Calculations on a neutral Al vacancy (site 2 of 2) in Ga4Al2PAs5 [Pm] (24-atom cell, from the pure elements) with HSE06 (remark: doubtful: it includes the strain energy of another functional's geometry) yield a defect formation energy of 4.80 eV.
Calculations on a neutral In monovacancy in Al2 Ga1 In1 N4 [No. 38] (32-atom cell, from the pure elements) with rSCAN (remark: doubtful: it includes the strain energy of another functional's geometry) yield a defect formation energy of 5.65 eV.
Calculations on a neutral Nb vacancy in TiNbRu2 [P4/mmm] (32-atom cell, from the pure elements) with MS-B86bl (remark: doubtful: it includes the strain energy of another functional's geometry) yield a defect formation energy of 1.42 eV.
With PBEsol, we obtain for a neutral Ni-on-Fe antisite (next to 4 B, 1 Co, 3 Fe and 7 Ni) in B4 Co1 Fe4 Ni3 [No. 38] (36-atom cell, from the pure elements) a defect formation energy of 0.02 eV.
Calculations on a neutral La-on-Ca antisite in Al1 Ca2 La1 N1 [No. 123] (30-atom cell, from the pure elements) with LDA (remark: doubtful: it includes the strain energy of another functional's geometry) yield a defect formation energy of -0.59 eV.
Calculations on a neutral Ge monovacancy in Ge1 Si3 W2 [No. 11] (24-atom cell, from the pure elements) with r²SCAN+SOC (remark: doubtful: it includes the strain energy of another functional's geometry) yield a defect formation energy of 1.80 eV.
Calculations on a neutral Ge vacancy in SrNiSn2Ge [I4mm] (25-atom cell, from the pure elements) with PBEsol yield a defect formation energy of 1.45 eV.
Calculations on a neutral Si-on-Sn antisite in Ge14 Si1 Sn1 [No. 156] (64-atom cell, from the pure elements) with optB88-vdW (remark: doubtful: it includes the strain energy of another functional's geometry) yield a defect formation energy of -0.49 eV.
With r²SCAN+SOC, we obtain for a neutral Cu vacancy (next to 3 Ag and 9 Cu) in Ag4Cu3 [R-3m] (28-atom cell, Cu-rich) (remark: doubtful: it includes the strain energy of another functional's geometry) a defect formation energy of 0.90 eV.
Calculations on a neutral C interstitial in Ca2 La2 Ru1 [No. 123] (30-atom cell, from the pure elements) with r²SCAN yield a defect formation energy of -0.49 eV.
Calculations on a neutral O monovacancy (6-fold site) in Mg1 O6 Rh1 Sr2 [No. 87] (30-atom cell, from the pure elements) with r²SCAN (remark: not the ground state; doubtful) yield a defect formation energy of 1.76 eV.
Calculations on a neutral Zr-on-Hf antisite (5-fold site) in a sheet of Hf4ZrS8Te2 (30-atom cell, from the pure elements) with r²SCAN yield a defect formation energy of -0.03 eV.
With HSE06, we obtain for a neutral P vacancy in InAl2NP2 [Imm2] (30-atom cell, from the pure elements) (remark: doubtful: it includes the strain energy of another functional's geometry) a defect formation energy of 3.81 eV.
With r²SCAN, we obtain for a neutral Sc monovacancy (next to 12 Fe, 1 Sc and 3 Ti) in Fe8 Sc3 Ti1 [No. 160] (36-atom cell, from the pure elements) (remark: doubtful) a defect formation energy of 4.45 eV.
With PBEsol, we obtain for a neutral Se monovacancy in In2 Se4 Zn1 [No. 111] (28-atom cell, from the pure elements) a defect formation energy of 1.98 eV.
With r²SCAN+rVV10, we obtain for a neutral Ni monovacancy in Ni1 P2 Si1 [No. 115] (32-atom cell, from the pure elements) a defect formation energy of 2.12 eV.
With r²SCAN, we obtain for a neutral In monovacancy in Ge1 In1 Na1 [No. 216] (24-atom cell, from the pure elements) a defect formation energy of 2.42 eV.
With PBEsol, we obtain for a neutral Sb vacancy (next to 1 Au, 1 Co and 2 Sb) in Co3AuSb12 [R-3] (32-atom cell, from the pure elements) a defect formation energy of 1.77 eV.
Calculations on a neutral Cu interstitial in Ga2 Hf1 Mg1 O6 [No. 146] (40-atom cell, from the pure elements) with SevenNet-0 (machine-learned potential) yield a defect formation energy of 3.79 eV.
Calculations on a neutral Ru-on-Rh antisite in C1 Rh2 Ru1 Y1 [No. 123] (30-atom cell, from the pure elements) with HSE06 (remark: doubtful: it includes the strain energy of another functional's geometry) yield a defect formation energy of 0.40 eV.
With AM05, we obtain for a neutral Sn-on-Zn antisite in Ca4ZnSn2 [R-3m] (28-atom cell, from the pure elements) (remark: doubtful: it includes the strain energy of another functional's geometry) a defect formation energy of -0.08 eV.
With AM05, we obtain for a neutral Cd monovacancy in ilmenite CdSnO<sub>3</sub> [No. 148] (40-atom cell, from the pure elements) (remark: doubtful: it includes the strain energy of another functional's geometry) a defect formation energy of 5.62 eV.
With BLYP, we obtain for a neutral Y-on-La antisite (site 3 of 3) in Co3 La7 Y1 [No. 143] (33-atom cell, from the pure elements) (remark: doubtful: it includes the strain energy of another functional's geometry) a defect formation energy of -0.10 eV.
Calculations on a neutral Te vacancy (site 1 of 3) in Pb8Se3Te5 [Pmm2] (32-atom cell, from the pure elements) with PBEsol yield a defect formation energy of 1.96 eV.